First-principles data

Compound; Space group; Functional; Fermi energy range ΔEF between the two doping limits [eV]
orthorhombic AgPS; Pnma; derived from HSE06, and from the study of doping limits (r2SCAN, against HSE06's band edges); 1.54
Ba2ZnMoO6; Fm-3m; derived from HSE06, and from the study of doping limits (r2SCAN, against HSE06's band edges); 2.17
chalcopyrite ZnSiAs2; I-42d; derived from HSE06+D3, and from the study of doping limits (r2SCAN, against HSE06's band edges); 1.62
orthorhombic Ga4SbP3; Amm2; derived from HSE06, and from the study of doping limits (r2SCAN+rVV10, against HSE06's band edges); 2.27
hexagonal cadmium telluride; -; derived from HSE06, and from the study of doping limits (r2SCAN+rVV10, against HSE06's band edges); 2.22
monoclinic Ca3MoO6; P2_1/c; derived from HSE06, and from the study of doping limits (r2SCAN, against HSE06's band edges); 2.10
orthorhombic Al2CS; Pna2_1; derived from HSE06, and from the study of doping limits (r2SCAN, against HSE06's band edges); 2.23
trigonal Ge2As2Se5; P-3m1; derived from HSE06, and from the study of doping limits (r2SCAN+rVV10, against HSE06's band edges); -0.60